{"compound": "Cd1 Hg1 K2 Sb2", "space_group": "P-6m2, No. 187", "method": "r2SCAN meta-GGA", "remark": "without LO-TO splitting", "highest zone-center phonon [cm-1]": 165}
{"compound": "Ga1 La1 Ni1 Zn1", "space_group": "R3m, No. 160", "method": "PET-OMat-S (machine-learned potential)", "remark": "without LO-TO splitting", "highest zone-center phonon [cm-1]": 199}